Q: What does r2SCAN+SOC give for Ba2BeAs2 (Cmc21)?
A: The formation energy is -1.04 eV per atom.

Q: What does PET-MAD-S 1.6+D3(BJ) (machine-learned potential) give for AgCuFr2Te4Ti (#21)?
A: The formation energy is -0.82 eV per atom.

Q: What does AM05 give for Ti5Co (P4/mmm)?
A: The formation energy is -0.12 eV per atom.

Task: estimate the mBEEF result for CaGa2PdSi (#44) (remark: doubtful: it includes the strain energy of another functional's geometry).
Answer: formation energy -0.61 eV per atom

Q: What does optB88-vdW give for Al2C (#194)?
A: The formation energy is -0.15 eV per atom.

Task: estimate the PET-MAD-S 1.6 (machine-learned potential) result for AlMo2Nb2W (#8).
Answer: formation energy -0.05 eV per atom

Q: What does PET-MAD-S 1.6 (machine-learned potential) give for PdTiZn2 (#216)?
A: The formation energy is -0.43 eV per atom.

Task: estimate the HSE06 result for MoWO5 (Amm2) (remark: doubtful: it includes the strain energy of another functional's geometry).
Answer: formation energy -1.90 eV per atom

Task: estimate the r2SCAN result for Ca2CuNi (#38).
Answer: formation energy -0.08 eV per atom

Q: What does r2SCAN give for CdHgS4Se2Zn4 (#8)?
A: The formation energy is -0.79 eV per atom.

Q: What does rSCAN give for Ir4Mg3Zr (#229) (remark: doubtful: it includes the strain energy of another functional's geometry)?
A: The formation energy is -0.64 eV per atom.

Q: What does r2SCAN give for BeMgO4Zn2 (#156)?
A: The formation energy is -2.15 eV per atom.